Compound	Space group	Theory	E_form [eV per atom]
Al1 Ga3 N1 Sb3	R3m	r2SCAN meta-GGA	0.06